{"compound": "Cu₂O (dicopper oxide)", "space_group": "Pn3̄m", "system": "Zn_Cu, charge +1, atom: Cu with 2 O at 1.83 Å, 2.9 Å from the defect", "method": "PBEsol ΔSCF on r2SCAN geometries", "remark": "such values missed their lab check, which had only other elements", "change in copper 2p binding energy from its perfect-crystal value [eV]": 0.71}